Computed values

MoCl5/m-WO3(001) (clean surface), coverage 0.92 per nm², intact by RPBE-D3//r2SCAN+rVV10 (remark: not checked against measurements) => adsorption energy (negative if bound) -0.92 eV
wurtzite GaN with Zn on 25% of the cation sites and Zr on 25% of the cation sites, stress-free, one quasi-random Ga24Zn12Zr12N48 cell by PBEsol (remark: the same calculation in r2SCAN+rVV10 missed its lab check) => high-frequency dielectric constant perpendicular to the c axis 7.04, ε∞ parallel to c 7.22
F interstitial in 10:1:1 (In:Ga:Zn) amorphous In-Ga-Zn oxide, charge -1, as a fluoride ion, with F bonded to In at 2.03 Å, In at 2.08 Å by r²SCAN (remark: a learned potential made the glass) => highest harmonic wavenumber of the defect with the host atoms frozen 550 cm^-1, atoms-in-molecules (AIM) charge on that fluorine atom -0.78 e
CH3O* ⟶ HCHO* + H* at the Si-terminated (011) facet of IrSi (lattice constants b < a < c) by rev-vdW-DF2 (remark: not checked against measurements) => reaction energy relative to isolated adsorbed species, without coadsorbate interactions 0.35 eV